| formula | space group | functional | remark | ρ_calc [g/cc] | average nearest-neighbor distance [Å] | lattice constant a [Å] | lattice parameter b [Å] | c-axis lattice parameter [Å] | angle β between the conventional lattice vectors a and c [deg] |
|---|---|---|---|---|---|---|---|---|---|
| CSiSn | Cm | GGA-PBE | - | 4.733 | 2.056 | 11.18 | 3.236 | 6.445 | 107.2 |
| BrMnPRb | Cc | GGA-PBEsol | not the ground state | 3.761 | 2.536 | 7.404 | 11.98 | 5.352 | 110.9 |